{"compound": "aqueous [Ag(C2H2N3)2]⁻", "system": "linear, singlet, ligand bound by 2 ring N; ligand, in any protonation state: 1,2,4-triazole", "method": "ωB97M-V/SMD//B3LYP-D4 with no outer waters", "Ag-N(ring) bond order (Wiberg)": 0.31}